Computed values

HSE06+D3(BJ) run on TaSnS3Se (P3m1) (remark: without LO-TO splitting) finished: highest zone-center phonon frequency = 390 cm⁻¹
BEEF-vdW run on tetragonal Mo₂RuNi (P4/mmm) finished: density of states within about 0.2 eV of the Fermi level = 0.673 states/eV per atom, mean Fermi velocity = 4.909 10⁵ m/s
Stillinger-Weber (force field) run on orthorhombic ordered Zn₀.₄Cd₀.₆S₀.₄Te₀.₆ (Imm2) finished: volume = 28 Å³ per atom
HSE06 hybrid DFT run on GeS2 (Pnnm) finished: density = 3.392 g/cm³, mean distance to the nearest neighbour = 2.279 Å, lattice constant a = 5.081 Å, lattice constant b = 6.569 Å, lattice constant c = 4.011 Å, mean distance from the Ge site to its 6 nearest neighbours = 2.744 Å [expt.: GeS2 (orthorhombic, Fdd2): density 2.94 g/cm³ (single crystal)]
rVV10 run on hexagonal TiSTe (P6̄m2), at 4.5 GPa finished: density of states within about 0.2 eV of the Fermi level = 0.837 states/eV per atom, spin polarisation near the Fermi level = 24.42 %, largest spin moment on one atom = 0.188 μB
r2SCAN meta-GGA run on hexagonal Ti₄InSiN₂ (P6̄m2) finished: resistivity at 300 K = 39 μΩ cm
SOGGA run on Eu4AgAs (Cmmm) (remark: doubtful: it includes the strain energy of another functional's geometry) finished: formation energy = -0.5 eV per atom
TM run on tetragonal Hf₄PtPd (P4/mmm), under uniaxial strain of +2.4% in the [001] direction finished: calculated band gap = 0.0 eV